Simulation summary

Task: estimate the PBEsol ΔSCF on r²SCAN+rVV10 geometries result for a Ga atom (bonded to 3 C, and to O of the surface) of intact adsorbed GaEt3 on amorphous InGaZnO<sub>4</sub> with a surface OH density of 6.9 nm⁻² (surface coverage 0.86 nm⁻²) (remark: its lab check passed, but had no case like this; one small patch, and a learned potential made the glass; the surface is metastable, as it has a lower form; its calibration, in a metal, may not carry over).
Answer: core-level Ga 2p3/2 binding energy (from the vacuum level of the adsorbate-free surface, calibrated to one measured line) 1120.64 eV